Calculated properties

Compound	Space group	Case	Method	Remark	Result
ordered inverse spinel dizinc titanate	-	Zr atom occupying a Ti lattice site (Zr_Ti), 1 in 4	DFT-r2SCAN	-	substitution energy -0.5 eV
SnTiS₄	Imma, No. 74	(110) surface, 5.1 Å film	DFT-PBE	-	ionization energy 6.1 eV
WCd₂ZnN₄	Pc, No. 7	-	DFT-PBEsol	-	electron effective mass 0.74 electron masses
InAl3O6	Cm	-	PBE0@PBE	-	calculated band gap 5.6 eV
CdMgSSe	R3m, No. 160	P atom occupying a S lattice site (P_S), 1 in 7	DFT-r2SCAN	doubtful: it includes the strain energy of another functional's geometry	substitution energy 2.8 eV
TiSnSe4	-	Bi substituting for Se (next to 1 Sn and 2 Ti) in a sheet, 12.5% Bi	DFT (LDA)	-	density of states within about 0.4 eV of the Fermi level 0.291 states/eV per atom
MoWSe₄	C2/m, No. 12	two-dimensional crystal, 1 layer	rev-vdW-DF2	-	ionization energy 5.4 eV
Hg₂Mg	I4/mmm, No. 139	(100) surface, 9.8 Å film	DFT-PBE	-	mean distance to the nearest neighbour 2.963 Å; distance between the film's outermost nuclei 8.245 Å; shortest distance between two atoms 2.924 Å
Cu₂Co	P3̄m1, No. 164	(112̄0) surface, 6.2 Å film	DFT-PBEsol	-	mean distance to the nearest neighbour 2.398 Å; distance between the film's outermost nuclei 4.950 Å; shortest distance between two atoms 2.273 Å
Nb₅Hf₃C₅N₃	Amm2, No. 38	-	SCAN	-	calculated band gap 0.0 eV
rock-salt sodium bromide	Fm3̄m, No. 225	Te atom occupying a Br lattice site (Te_Br), 1 in 16	DFT-PBE	-	net spin moment of the cell 1 μB; largest spin moment on one atom 0.323 μB
GaInPSb	R3m, No. 160	neutral Ga-on-In antisite defect (Ga_In) (next to 1 P and 3 Sb), 32-atom cell	DFT-PBEsol	-	calculated gap between filled and empty levels 0.000 eV
ZrHfBr₈	P2, No. 3	-	DFT (LDA)	doubtful	electron effective mass 4.33 electron masses
quartz-type beryllium difluoride	P3₁21, No. 152	Al atom occupying a Be lattice site (Al_Be), 1 in 9	DFT-r2SCAN	-	net spin moment of the cell 1 μB; largest spin moment on one atom 0.084 μB
In3Ga3Te5Se	Pm	-	TPSS	-	density of states within about 0.4 eV of the Fermi level 0.420 states/eV per atom
hexagonal trisodium bismuthide	P6₃/mmc, No. 194	(0001) surface, 9.6 Å film	DFT-PBEsol	-	electron affinity 2.7 eV